Co6FeMn (P4/mmm) by MEAM (force field) => volume 11.2 A^3/atom